compound & symmetry & case & functional & single-atom (Einstein) wavenumber (stiffest axis, with all other atoms held) [cm-1] & single-atom (Einstein) wavenumber (middle axis, with all other atoms held) [cm-1] & single-atom (Einstein) wavenumber (softest axis, with all other atoms held) [cm-1] \\
\hline
alpha-Al2O3 & R-3c & C on Al's site next to N on O's site, charge -2, C1 symmetry, atom: the defect's C, with 1 N as neighbours & DFT (r2SCAN) & 1284 & 532 & 455 \\